First-principles data

| Formula | Symmetry | System | Theory | Remark | Log10 of the vacancies per host atom needed to trap half of the He (100 °C) | Log10 of the vacancies per host atom needed to trap half of the He (400 °C) | Log10 of the vacancies per host atom needed to trap half of the He (800 °C) |
|---|---|---|---|---|---|---|---|
| TiAl | P4/mmm | bound He–vacancy pair, with the vacancy on the Ti site, | r²SCAN+rVV10 on rescaled r²SCAN geometries | not checked against measurements; run without spin, though r2SCAN would give the crystal moments | -33.8 | -18.8 | -11.9 |
| Ni2Al3 | P-3m1 | bound He–vacancy pair, with the vacancy on the Al site,, most stable of the nonequivalent Al vacancy sites | PBEsol on rescaled r²SCAN geometries | not checked against measurements; a lower form may have been missed; includes the vacancy's move to another kind of site | -2.5 | -2.1 | -1.9 |